Calculated properties

| Crystal | Space group | Theory | Remark | Result |
|---|---|---|---|---|
| Ruddlesden-Popper Ru3Sr4O10 | I4/mmm | r2SCAN meta-GGA | - | average Bader volume of Sr 16.0 Å^3; average Bader volume of Ru 10.1 Å^3; average Bader volume of O 12.4 Å^3 |
| Sn4AgTe5 | I4/mmm | r2SCAN+rVV10 | - | stiffness coefficient c11 80.9 GPa; stiffness coefficient c12 51.0 GPa; stiffness coefficient c13 19.2 GPa; stiffness coefficient c33 104 GPa; stiffness coefficient c44 11.6 GPa; stiffness coefficient c66 50.7 GPa |
| ZnBiNaTe3 | P21/m | r2SCAN+rVV10 | - | normalized first moment of the occupied Te 5s projected density of states about the VBM -10.45 eV; Te 5p electron count per atom (filled states) 4.7; normalized first moment of the occupied Te 5p projected density of states about the VBM -1.86 eV |
| maghrebite (MgAl2(AsO4)2(OH)2·8H2O) | - | r2SCAN meta-GGA | - | K/μ 1.76; compressional wave velocity 6.28 km s⁻¹; transverse sound velocity 3.57 km s⁻¹; average sound velocity 3.97 km s⁻¹; Debye temp. 579 K; minimum lattice thermal conductivity 1.8 W m⁻¹ K⁻¹ |
| CuRhBa2 | P63/mmc | r2SCAN+rVV10 | - | Rh–Cu nearest-neighbor distance 2.52 angstrom; Ba–Rh nearest-neighbor distance 3.24 angstrom |
| Nb3AsP6O24 | R3 | r2SCAN meta-GGA | - | EFG V_zz (As) -3.84 ×10²¹ V/m²; EFG asymmetry (As) 0.00; magnitude of C_Q(As) 28.9 MHz; highest NQR transition frequency for As 14.4 MHz |
| Zn2Ca3Ge3 | Cmcm | r2SCAN meta-GGA | - | volume 21.5 Å^3/atom |
| Sn4RuSr | I4/mcm | r2SCAN meta-GGA | - | average Bader volume of Sr 21.3 Å^3; average Bader volume of Ru 20.9 Å^3; average Bader volume of Sn 29.6 Å^3 |
| Sr3Ba2Si7 | P-62m | r2SCAN meta-GGA | - | bulk modulus K 50 GPa |
| NiIr6Ga5 | Immm | r2SCAN meta-GGA | - | Ni 3d electron count per atom (filled states) 8.7; centroid of the occupied Ni 3d PDOS (E_F = 0) -2.46 eV; Ir 5d electron count per atom (filled states) 8.1; centroid of the occupied Ir 5d PDOS (E_F = 0) -3.57 eV; Ga 4s electron count per atom (filled states) 1.0; centroid of the occupied Ga 4s PDOS (E_F = 0) -8.73 eV |
| Na3Sr2NbSe6 | C2/m | r2SCAN+rVV10 shifted to the HSE06 gap | - | calculated onset energy in excess of the band gap E_g 0.17 eV; direct optical absorption onset E_onset at 10 μm⁻¹ 1.79 eV; direct absorption coefficient at 589 nm 35 per μm; maximum theoretical PV efficiency for a 0.5-micrometer-thick absorber (direct absorption only) 26.2 % |
| Ce2PCl2 | P-3m1 | r2SCAN+rVV10 | - | formation energy from the elements -2.23 eV atom⁻¹ |
| La2YAs3 | I4/mmm | r2SCAN+rVV10 | - | stiffness coefficient c11 134 GPa; stiffness coefficient c12 63.5 GPa; stiffness coefficient c13 25.0 GPa; stiffness coefficient c33 175 GPa; stiffness coefficient c44 35.4 GPa; stiffness coefficient c66 73.7 GPa |
| GaMn2Sc6 | Immm | r2SCAN meta-GGA | - | formation energy from the elements -0.16 eV atom⁻¹ |
| ZrPuCuS4 | Imma | r2SCAN meta-GGA | - | average Bader volume of Cu 15.4 Å^3; average Bader volume of Pu 19.6 Å^3; average Bader volume of Zr 12.8 Å^3; average Bader volume of S 27.0 Å^3 |
| GaPdLaN | P4/nmm | r2SCAN meta-GGA | - | calculated electronic band gap 0.00 eV |
| CsAgBr2 | P4/nmm | r2SCAN+rVV10 | - | pressure coefficient of the band gap dE_g/dP 110 meV/GPa; calculated dE_g/d ln V -2.16 eV; calculated dE_g^dir/d ln V -2.12 eV; bulk modulus (K) 19.7 GPa |
| KTlMo2O8 | P-3m1 | r2SCAN meta-GGA | - | electron effective mass m_n* (density of states) 15 m₀; electron effective density of states (Nc) at room temperature 1.5e+21 cm^-3; energy separation to the next conduction band 1.14 eV; m_h 4.6 m₀; density-of-states mass m_d* for holes 13 m₀; effective valence band density of states (300 K) 1.1e+21 cm^-3 |
| Sc5RbS8 | C2/m | r2SCAN meta-GGA | - | Rb 4p electron count per atom (filled states) 6.0; normalized first moment of the occupied Rb 4p projected density of states about the VBM -10.47 eV; Sc 3d electron count per atom (filled states) 1.6; S 3p electron count per atom (filled states) 4.8; normalized first moment of the occupied S 3p projected density of states about the VBM -2.00 eV |
| AgBi2InS5 | Cmc21 | r2SCAN meta-GGA | - | stiffness coefficient c44 14.7 GPa; stiffness coefficient c55 9.8 GPa; stiffness coefficient c66 12.8 GPa |
| RuCoCsCl6 | C2 | r2SCAN+U+rVV10 | - | distance to the convex hull 57 meV per atom; density 3.21 g/cm³ |
| Ni7Nb6 | R-3m | r2SCAN meta-GGA | - | G 103 GPa; elastic modulus 265 GPa; Poisson coefficient 0.29; density 9.02 g/cm³; bulk modulus (K) 211 GPa; universal anisotropic index 0.10 |
| NiAu2Zn2 | C2/m | r2SCAN meta-GGA | metallic, and in good metals electrons carry most of the heat | K/μ 5.19; compressional wave velocity 3.72 km s⁻¹; transverse sound velocity 1.46 km s⁻¹; average sound velocity 1.65 km s⁻¹; Debye temp. 201 K; minimum lattice thermal conductivity 0.62 W m⁻¹ K⁻¹ |
| AuPd2Ca8 | Cm | r2SCAN meta-GGA | - | formation energy from the elements -0.41 eV atom⁻¹ |